- Ba2Au3Ga (Pmm2, no. 25): LDA N(E) within ~0.2 eV of EF 0.564 states/eV per atom
- Rb2Cd2SnTe4 (C2/m, no. 12): r2SCAN (remark: doubtful) harmonic mean of the directional hole effective masses 0.719 m_e
- AgInTe2 (I-42d), -2.4% biaxial strain in the (100) plane: PBEsol min. optical phonon freq. at Γ (imag. as negative) 26.94 cm^-1
- Zr2InSn (P4/mmm): PBEsol (remark: without LO-TO splitting) maximum zone-center phonon frequency (no LO-TO splitting) 202 cm^-1
- Fe2CoGe (P4/mmm, no. 123), (100)-plane biaxial strain: -0.5%: HSE06 N(E) within ~0.2 eV of EF 0.266 states/eV per atom, DOS spin polarization near EF -13.20 %, largest single-site spin moment (m_max) 3.213 Bohr magnetons, E_strain 0.347 meV atom⁻¹, mean biaxial stress (tension positive) -0.964 GPa
- CdInGaSe2Te2 (C2, no. 5), +1.2% uniaxial strain parallel to [001]: r2SCAN+SOC E_strain 0.402 meV atom⁻¹, stress along the uniaxial loading direction (positive for tension) 0.346 GPa
- ScS2 (C2/m, no. 12): PBEsol volume 18.9 Å^3/atom
- PtIrNi2Al4 (Pmm2, no. 25): PBEsol bulk modulus 197 GPa
- wurtzite ZnO (P63mc): PBEsol maximum phonon frequency at Γ (simulation cell) 530.1 cm^-1
- MgHg2Zn3Se6 (P3m1, no. 156): r2SCAN harmonic mean of the directional hole effective masses 0.288 m_e
- Mg2Pt4Zn2B (I4/mmm): r2SCAN crystallographic density Dx 12.35 g/cc, avg. NN distance rNN 2.267 angstrom, lattice parameter a 5.755 angstrom, unit cell dimension c 7.880 angstrom, average first-shell bond length around the Zn site 2.220 angstrom
- Ba3Zn3SbAs2H3 (R3, no. 146): r2SCAN harmonic mean of the directional hole effective masses 1.203 m_e
- orthorhombic perovskite YInO3, (010)-plane biaxial strain: -0.8%: r2SCAN+D3(BJ) min. optical phonon freq. at Γ (imag. as negative) 56.46 cm^-1, direction-averaged optical dielectric constant 4.198, isotropically averaged refractive index n(λ → ∞) 2.049
- Ca2ScNbO6 (Fm-3m, no. 225): PBEsol calculated E_gap 2.76 eV
- MgWRu2 (P4/mmm): HSE06 (remark: doubtful: it includes the strain energy of another functional's geometry) E_f -0.21 eV atom⁻¹
- antiperovskite Sr3SnO: PBEsol volume 26.4 Å^3/atom